Simulation summary

When RbTl2GaF6 (Fm-3m) is calculated with r2SCAN meta-GGA, the theoretical density is 6.20 g/cm³, the energy relative to competing phases is 38 meV per atom and the cohesive energy is 3.86 eV per atom.
We ran r²SCAN+U+rVV10 on 3R-AgCrO2 and found that its theoretical density is 6.74 g/cm³ and its energy relative to competing phases is -80 meV per atom. When it is measured, the density is 6850 kg/m³.
When SnNbSe2 (P63/mmc) is calculated with r²SCAN+rVV10, the formation energy from the elements is -0.78 eV per atom.
We ran HSE06 hybrid DFT on Na2Ti3O7 (P21/m) and found that its computed E_g is 4.83 eV. Measurements on it find an optical gap of 3.7 eV (pristine, undoped, UV-vis diffuse reflectance).
We ran DFT (PBEsol) on LiGe (P4/mmm) and found that its phonon-limited resistivity along the most conductive direction at room temperature is 6.86 μΩ cm, its electrical resistivity anisotropy ratio (max/min) is 1.92, its Ziman resistivity ρ_e-ph at T = 77 K is 1.33 μΩ cm, its phonon-limited TCR at room temperature is 0.36 % per K, its Drude scattering time τ at room temperature is 6.5 fs and its plasma frequency (PBEsol) is 9.57 eV.
When CsPt4P2 (Cmmm) is calculated with DFT (PBEsol), the room-temperature resistivity is 38.6 μΩ cm.
When Na2Ca(O2)2 (C2/m) is calculated with r²SCAN+rVV10, the formation energy from the elements is -1.61 eV per atom.
We ran r²SCAN+rVV10 on Rb2PdH3 (Immm) and found that its lowest of the three principal plasma energies is 1.29 eV, its solar absorptivity of a planar surface is 67 %, its plasmonic quality factor −ε_1/ε_2 at 1064 nm is 1.32, its R at 1064 nm is 35 %, its luminous transmittance in daylight (10 nm film) is 88 % and its reflectance difference between polarizations at 1064 nm is 79 points.
When Li2PdAs (Fm-3m) is calculated with r2SCAN meta-GGA, the formation energy from the elements is -0.53 eV per atom.
We ran r2SCAN meta-GGA on SrZnSi (P63/mmc) and found that its theoretical density is 4.21 g/cm³, its energy relative to competing phases is -59 meV per atom, its cohesive energy is 3.16 eV per atom and its Fermi-level density of states is 0.17 per eV per atom. Experimentally, it has a density of 4.13 g/cm³ (Ni2In type, direct density measurement).
When Cs2Hg3PbBi4 (P-4m2) is calculated with r2SCAN meta-GGA, the theoretical density is 8.55 g/cm³, the energy relative to competing phases is 45 meV per atom, the cohesive energy is 1.69 eV per atom and the Fermi-level density of states is 0.56 per eV per atom.
We ran r²SCAN+rVV10, averaged at 300 K on Cd3SnP2S2 (Pmc21) and found that its avg. m_h* is 0.53 m0.
We ran HSE06 hybrid DFT on K2CoH5 (P4/mmm) and found that its computed E_g is 3.26 eV.
When Li2GeS3 (Cmc21) is calculated with r²SCAN, of the electrons alone, the refractive index n is 2.090 and the birefringence is 0.114.
When Cu2BeF6 (Pnma) is calculated with DFT (PBEsol), the formation energy from the elements is -2.01 eV per atom.
When Hf3Nb2Ga3H (P63/mcm) is calculated with a learned potential, Reuss's bound at 300 K, on a structure that the potential relaxed and DFT didn't, the MLFF Reuss bound on the bulk modulus at room temperature is 144.2 GPa.
We ran r²SCAN+rVV10 on ZrBeB (Imma) and found that its magnetic moment is 0.00 μ_B/atom.
When SrCaTi2O6 (Ama2) is calculated with r²SCAN+rVV10, the pressure dependence of the mean index of refraction d⟨n⟩/dP is 7.95 10⁻³ per GPa, the largest stress-optical coefficient is 22.4 per TPa, the maximum acousto-optic figure of merit M_2 for longitudinal waves is 55.2 10⁻¹⁵ s³/kg and the maximum Brillouin figure of merit n⁷p²/(ρv) is 576.7 10⁻⁹ m² s/kg.
We ran r2SCAN meta-GGA on ScBe12 (I4/mmm) and found that its magnetic moment is 0.00 μ_B/atom.
When CaLaO(BO3) (Pnma) is calculated with r2SCAN meta-GGA, the volume is 14.4 A^3/atom.
We ran r2SCAN meta-GGA on Ba2Pb(BO3)2 (C2/m) and found that its magnetic moment is 0.00 μ_B/atom.
When AgAlTe2 (Pmc21) is calculated with r2SCAN meta-GGA, the magnetic moment is 0.00 μ_B/atom.
When CaMgZn4As4 (P-3m1) is calculated with r2SCAN meta-GGA, the formation energy from the elements is -0.62 eV per atom.
We ran HSE06 hybrid DFT on SnClF (P21/m) and found that its computed E_g is 4.03 eV.